With r2SCAN, we obtain for orthorhombic Hf2TiN (Cmmm) a volume of 16 Å³ per atom.

Calculations on orthorhombic BeCdSeTe (Pmm2) (+0.5% biaxial strain in the (100) plane) with HISS yield a lowest optical phonon at the zone centre (negative if imaginary) of 72.16 cm⁻¹.

Calculations on tetragonal SrMgPdGe2 (I-4m2) (+4.5% shear strain between [100] and [001]) with HSE03 yield a density of states within about 0.2 eV of the Fermi level of 0.290 states/eV per atom, an energy relative to the unstrained cell of 6.937 meV/atom and a shear stress of 2.291 GPa.

Calculations on cubic Ba2AuAs (Fm-3m) with HSE06 yield a theoretical smallest direct gap of 1.254 eV.